1. Pb2AuI7 (P-1), neutral I interstitial, 30-atom cell, from the pure elements: SOGGA (remark: doubtful: it includes the strain energy of another functional's geometry) ΔEf 0.18 eV
2. Ca₃Au₄Zn₂In₂ (#164), neutral In antisite on the Au site (In_{Au}) (8-fold site), vs. pure elements, 33 atoms/cell: AM05 (remark: doubtful: it includes the strain energy of another functional's geometry) ΔEf 0.68 eV